Computed values

1. InP (indium phosphide) (F-43m, no. 216), Tl_In at the (111) CTB, a rotation twin, charge 0: r2SCAN (VASP) Bader charge on Tl at the site closest to the fault plane 0.5 e, minimum Tl–P separation for the site nearest the fault plane 2.609 angstrom, off-center displacement of Tl at the site closest to the fault plane 0.00 angstrom, Bader charge on Tl in the bulk-like region far from the fault 0.5 e, distance from Tl to its nearest P neighbor in the bulk-like region far from the fault 2.606 angstrom, distance of the Tl atom from its ideal site in the bulk-like region far from the fault 0.00 angstrom
2. added Tl atom in organosilicate glass (SiCOH), methyl-to-silicon ratio 2:3, charge 0, mean over cells' lowest sites: r²SCAN (remark: the glass is a bond-switching model) Bader charge of Tl 0.13 e, total spin moment of the cell 1 μ_B
3. GaSb (gallium antimonide) (F-43m, no. 216), Tl substituting for Ga at the (110) antiphase boundary, charge 0: r2SCAN (VASP) Bader charge on Tl at the site closest to the fault plane 0.0 e, minimum Tl–Ga separation for the site nearest the fault plane 2.578 angstrom, off-center displacement of Tl at the site closest to the fault plane 0.15 angstrom, Bader charge on Tl in the bulk-like region far from the fault 0.1 e, distance from Tl to its nearest Sb neighbor in the bulk-like region far from the fault 2.825 angstrom, distance of the Tl atom from its ideal site in the bulk-like region far from the fault 0.00 angstrom